DFT results

* tetragonal InAlGe₂ (P4/mmm): r²SCAN-L (remark: doubtful) DOS within ~0.2 eV of E_F 0.385 states/eV per atom, average electron speed at the Fermi level 10.31 10⁵ m/s
* hexagonal Ni₂Co₃Pd (P-6m2), -1% equibiaxial strain in (11-20): r2SCAN net magnetic moment μ 1.3 Bohr magnetons per atom
* rhombohedral Cd₃Zn₄Te₇ (R3m): HSEsol+SOC V/N 30 Å^3/atom
* cubic Laves phase NbCo₂, +1% equibiaxial strain in (001): PBEsol DOS within ~0.2 eV of E_F 1.591 states/eV per atom, ΔE vs. the undeformed cell 3.194 meV atom⁻¹, mean in-plane stress (negative in compression) 3.973 GPa